DFT results

Sr$_2$Zn$_3$ (#64), (110) facet, 5.0 Å thick film | PBEsol | WF: 2.36 eV
LaCoPO (#129), (100) facet, 5.8 Å thick film | PBEsol | WF: 3.44 eV
AuAg2In (I-4m2), (100) surface, 6.3 Å film | PBEsol | WF: 4.40 eV
Hf$_2$GeN (#194), (11$\bar{2}$0) facet, 8.0 Å thick film | PBEsol | WF: 3.53 eV
Ti2MoMn3 (P4/mmm), (110) surface, 6.2 Å film | PBEsol | WF: 4.64 eV
ScZrRuGa (#99), (110) facet, 9.2 Å thick film | PBEsol | WF: 4.14 eV
FeCoPt (I4mm), (110) surface, 5.7 Å film | PBEsol | WF: 5.15 eV
CaSn$_4$Se$_6$, (100) thin film, slab thickness of about 9 Å, indexed in the ordered cell, Se atoms nearest the surface replaced with S | r²SCAN | WF: 4.87 eV